DFT (r2SCAN) predicts that Cs3RbCu2P2 (space group Pm) (-3.6% biaxial strain in the (100) plane) has a longest distance from Rb to its first shell of neighbours of 4.169 Å.

DFT (r2SCAN) gives the rubidium calcium chloride RbCa2Cl5 (space group Immm) a longest distance from Rb to its first shell of neighbours of 3.557 Å.